{"formula": "Ti4PtNiAl6", "sg": "Imm2", "xc": "GGA-PBEsol", "volume [Å^3/atom]": 14.9}
{"formula": "ordered K0.5Rb0.5UO3", "sg": "Fm-3m, cubic", "xc": "MACE-MPA-0 (machine-learned potential)", "volume [Å^3/atom]": 16.4}